Simulation summary

Q: What does ωB97M(2) with measured sublimation enthalpies give for the reaction NiCp2(g) → Ni(s) + 5 C2H2(g) (remark: the same calculation in ωB97M-V missed its lab check)?
A: The reaction enthalpy ΔH at T = 298 K is 9.52 eV.